DFT results

Na2LiUO4 (I4/mmm, no. 139) was studied in r2SCAN+U, where its energy above hull (E_hull) equals 24 meV per atom and its crystal density equals 5.68 g cm⁻³. ScPd2Ge3 (I4/mmm, no. 139) was studied in r2SCAN meta-GGA, where its Sc 3d PDOS per atom integrated over occupied states equals 1.8, its mean energy of the filled scandium 3d states measured from the Fermi level equals -1.75 eV, its Pd 4d PDOS per atom integrated over occupied states equals 9.2, its mean energy of the filled palladium 4d states measured from the Fermi level equals -3.99 eV, its Ge 4s PDOS per atom integrated over occupied states equals 1.4 and its mean energy of the filled germanium 4s states measured from the Fermi level equals -8.98 eV.